{"compound": "ScSbY2O6", "space_group": "No. 146", "method": "revTPSS", "theoretical minimum direct band gap [eV]": 2.829}
{"compound": "TiPt2S2Se4", "space_group": "P3m1", "method": "HSE06+D3(BJ)", "volume [Å^3/atom]": 19.2}
{"compound": "GaZr4SiC2", "space_group": "No. 187", "method": "WC", "electronic DOS in a window of about ±0.2 eV centered on the Fermi energy [states/eV per atom]": 0.348}
{"compound": "Pt4ScLa3", "space_group": "No. 123", "method": "DFT (PBEsol)", "volume [Å^3/atom]": 21.8}
{"compound": "BiInAu2", "space_group": "No. 47", "method": "hybrid DFT (HSE06)", "theoretical E_g [eV]": 0.00}
{"compound": "RuFeP4", "space_group": "P2/m", "system": "+2% biaxial strain in the (001) plane", "method": "DFT (r2SCAN)", "E(ε) − E(0) [meV per atom]": 15.14, "average in-plane normal stress (+ tensile, − compressive) [GPa]": 8.760}
{"compound": "Mo3NbSe6Te2", "space_group": "No. 156", "method": "PBEsol+DMFT", "largest local d moment surviving at long times in the paramagnet [Bohr magnetons]": 0.277, "max. d-shell μ_inst [Bohr magnetons]": 1.772, "quasiparticle mass enhancement": 1.138}
{"compound": "SnLiRbF6", "space_group": "No. 149", "method": "PET-MAD-S 1.6 (machine-learned potential)", "polycrystalline shear modulus in the Voigt-Reuss-Hill approximation [GPa]": 13.52, "Young's modulus (Voigt–Reuss–Hill average) [GPa]": 35.05, "single-crystal elastic constant C11 [GPa]": 49.62, "single-crystal elastic constant C12 [GPa]": 20.75, "single-crystal elastic constant C13 [GPa]": 18.36, "single-crystal elastic constant C33 [GPa]": 44.42}